DFT results

Task: estimate the r2SCAN result for the Nb-doped (10-11)[1-210] symmetric tilt GB in hcp Ru (on a Ru site at a distance of 1.9 Å from the grain boundary plane, 1 solute atom per 0.66 nm² of boundary) (remark: this method missed its lab check).
Answer: solute segregation energy, referenced to a substitutional site in bulk Ru (negative values favour segregation) -0.04 eV